* MoCl₅ on NH₂/OH/NH-terminated amorphous Si₂N₂O (1.7/3.4/3.4 groups per nm²), coverage 0.85 × 10¹⁴ cm⁻², molecular state: r²SCAN+rVV10 (remark: one small patch, and a learned potential made the glass; the surface is metastable, as it has a lower form; a bond of the surface opens) net Bader charge on the adsorbate -0.55 e, vacuum level shift on adsorption 1.02 eV, magnitude of the adsorbate's Hirshfeld spin moment 1.05 μB
* NO adsorbed on dried amorphous SiO2, with strained, exposed Si and 1.4 free OH per nm², coverage 0.69 per nm², intact: ωB97M-V//r²SCAN+rVV10 (remark: the same calculation in r2SCAN+rVV10 missed its lab check; one small patch, and a learned potential made the glass; the surface is metastable, as it has a lower form) adsorption energy (negative if bound) -0.24 eV
* free-standing monolayer 2H-MoS₂ with a vacancy on the Mo site and an adjacent adsorbed H atom: HSE (remark: such values missed their lab check) transition level above valence band (-1/-2) 2.31 eV, transition level below conduction band (-1/-2) -0.09 eV, transition level relative to the vacuum level (-1/-2) -4.07 eV
* bare monoclinic ZrO2(-111), Cl atom (in ClH2Si; bonded to Si, and to Zr of the surface) of reacted SiH2Cl2 (split into ClH2Si (on O and Zr) and Cl (on Zr)), coverage 0.75 per nm²: HSE06 ΔSCF on r²SCAN+rVV10 geometries (remark: its lab check passed, but had no case like this; other products may be lower) core-level Cl 2p3/2 binding energy (from the vacuum level of the adsorbate-free surface, calibrated to one measured line) 205.21 eV